Calculations on interstitial Cr in CaF2 (Fm-3m) (in the lowest form on its migration path) with hybrid DFT (HSE06) (remark: depends on the cell's size; not checked against measurements) yield a relaxation volume (charge +1, Fermi level at the valence band top) of 14.0 Å³ and a relaxation volume (charge +1, Fermi level at the conduction band bottom) of 26.2 Å³.